DFT results

Ba$_{0.886}$Sr$_{0.114}$O$_2$ (I4/mmm), chemically disordered alloy
functional: r2SCAN meta-GGA
V/N: 16.3 Å³ per atom

ordered Hg$_{0.25}$Cd$_{0.75}$Cl$_2$ (R-3m), V$_\text{Cl}$ center, 18h position, fractional coordinates 0.16, 0.84, 0.58
functional: r2SCAN+rVV10 with HSE06 band edges
E$_{ZPL}$ (electron capture, initial charge 0): 1.92 eV
d$_{FC}$ (electron capture, initial charge state 0): 1.65 eV
mean phonon energy ħω for electron capture at q = 0: 12 meV
HR factor S, lower limit (e⁻ capture, charge state 0): 139.6
configuration-coordinate crossing-point barrier for electron capture by the 0 charge state: 0.01 eV

GeO$_2$, N hopping between interstitial positions, rutile, 1- charge state
functional: RPA+ on HSE06's orbitals
remark: this method missed its lab check
E$_{mig}$ for diffusion in three dimensions: 2.09 eV

Ca4ZrN4 (P-1)
functional: r2SCAN meta-GGA
theoretical minimum direct energy gap: 1.69 eV